Computed values

[r2SCAN+SOC] TaNb3Au8 (Immm, no. 71): electronic density of states near the Fermi level (within about 0.4 eV) = 0.324 states/eV per atom
[LAK] PtI3 (P321, no. 150): electronic density of states near the Fermi level (within about 0.4 eV) = 0.586 states/eV per atom